Simulation summary

An O atom (bonded to 1 In and 3 Ga; 3.99 Å from the defect) at interstitial H (charge -1; as H on metal; nearest metals Ga at 1.7 Å, In at 2.3 Å, Ga at 2.5 Å, Ga at 2.6 Å and Zn at 3.1 Å) in a-InGaZnO4 obtained at a quenching rate of 270 K ps⁻¹ was studied in r²SCAN (remark: not checked against measurements; a learned potential made the glass; usually not the lowest form at this charge; without the cell's charged background, about 0.2 eV higher per unit of positive charge; with the core hole its sign may differ), where its initial-state O 1s binding-energy shift (relative to its element's mean in the defect-free film) equals 0.05 eV and its initial-state O 1s binding-energy shift (relative to the same atom without the defect) equals -0.04 eV.